Calculated properties

Task: estimate the DFT (r2SCAN) result for a C_Si center in orthorhombic zirconium monosilicide (space group #63) (remark: not checked against measurements).
Answer: formation energy relative to that of C's most stable site (extreme Zr-rich limit, where a native defect costs no energy) 0.00 eV, formation energy relative to that of C's most stable site (extreme Si-rich limit, where a native defect costs no energy) 1.88 eV and formation energy relative to that of C's most stable site (chemical potentials midway between their two extremes) 0.00 eV

Q: What does DFT (r2SCAN) give for a C_Si center in orthorhombic lutetium monosilicide (space group #63) (remark: not checked against measurements)?
A: The formation energy relative to that of C's most stable site (extreme Lu-rich limit, where a native defect costs no energy) is 0.00 eV, the formation energy relative to that of C's most stable site (extreme Si-rich limit, where a native defect costs no energy) is 2.52 eV and the formation energy relative to that of C's most stable site (chemical potentials midway between their two extremes) is 0.74 eV.